Simulation summary

HSE run on Cs2TeF6 (P31c) finished: theoretical smallest direct gap = 6.01 eV, density ρ = 4.19 g cm⁻³, formation energy ΔEcp relative to the most competing phases = -10 meV per atom
r²SCAN run on SrNiH2O (P4/mmm) finished: V/N = 10 Å^3/atom
r²SCAN run on Lu2Zr4SnSb2 (#139) finished: V/N = 24 Å^3/atom
GGA-PBE run on Ca4Eu2Mg3 (#140) finished: V/N = 37 Å^3/atom
PBEsol+DMFT at 600 K run on Mn(HCO3)2 (#14) finished: magnetic-ion contribution to the states at the poorer edge of the DMFT gap (0 if there is no gap or a wide band sets it) = 5 %, DMFT lasting moment m averaged over the Mn sites = 4.9 μB
r²SCAN+rVV10 run on CsYb2Br5 (I4/mcm) finished: density ρ = 5.87 g cm⁻³, formation energy ΔEcp relative to the most competing phases = 23 meV per atom, E_coh per atom = 3.74 eV/atom
r²SCAN+rVV10 run on Cs2CuPdF6 (I4/mmm) finished: bulk modulus K = 58 GPa
r²SCAN+rVV10 run on Ba2PBr (#194) finished: heat of formation = -1.8 eV/atom
r²SCAN+rVV10 run on TlF (#87) finished: heat of formation = -1.8 eV/atom; vs lab value: TlF (Pbcm): formation enthalpy -324.7 kJ/mol (298 K)
r²SCAN+U run on Ba4FeO5 (#71) finished: largest atomic magnetic moment = 3.40 μB, spontaneous magnetization = 0.00 T, E(lowest non-FM order) − E(FM) = -75 meV per magnetic atom
r²SCANh run on Na2TeO3 (#9) finished: magnetization M = 0.0 Bohr magnetons per atom
r²SCAN+rVV10 run on RbClF2 (I4/mcm) finished: magnetization M = 0.0 Bohr magnetons per atom
r²SCAN run on InZrS2 (#194) finished: magnetization M = 0.0 Bohr magnetons per atom
r²SCAN+rVV10 run on KTlAl2Se4 (#97) finished: V/N = 26 Å^3/atom
r²SCAN run on LiAgFeF6 (#7) finished: V/N = 12 Å^3/atom
PBEsol+DMFT at 600 K, paramagnetic run on BeMnSiO4 (#7), double counting: following, kelvin: 600 finished: paramagnetic bandgap Eg calculated with DMFT = 5.1 eV, largest dynamically screened local magnetic moment along a single axis in the paramagnetic phase (DMFT) = 4.9 μB, maximum root-mean-square z component of the instantaneous local moment in DMFT = 4.88 μB
r²SCAN run on CsMnSbSe4 (#82) finished: density ρ = 4.19 g cm⁻³, E_coh per atom = 3.09 eV/atom
DD-RSH-CAM with spin-orbit coupling run on Ra3As2S8 (#15) finished: theoretical energy by which the lowest direct gap exceeds the band gap with the DD-RSH-CAM functional = 0.00 eV
r²SCAN run on RbLuTa2O7 (#146) finished: V/N = 20 Å^3/atom
r²SCAN run on Sc3Pd2Au7 (#123), non-spin-polarized finished: bulk modulus K = 138 GPa
GGA-PBE run on Li2CuW2O8 (#2) finished: heat of formation = -2.0 eV/atom
r²SCAN+rVV10 run on K2ScTe2F (#194) finished: theoretical smallest direct gap = 1.45 eV
PBEsol+DMFT at 600 K run on Li3Cr3SiO8 (P2/m) finished: proportion of states on the magnetic ions at that gap's poorer edge = 81 %
r²SCAN run on EuB2O3F2 (P31m) (remark: the magnetic order is undecided) finished: largest atomic magnetic moment = 6.81 μB, spontaneous magnetization = 1.03 T, E(lowest non-FM order) − E(FM) = 0.0 meV per magnetic atom